- Ba2SnS4 (Ama2): GGA-PBEsol heat of formation -1.48 eV/atom
- Cs3RbAu2P2 (Pm): DFT-LDA heat of formation -0.51 eV/atom
- trigonal Al3As2In3P4 (P3m1): SCAN (remark: doubtful: it includes the strain energy of another functional's geometry) heat of formation -0.48 eV/atom
- rhombohedral S2ScZn (R-3m): DFT-LDA heat of formation -1.37 eV/atom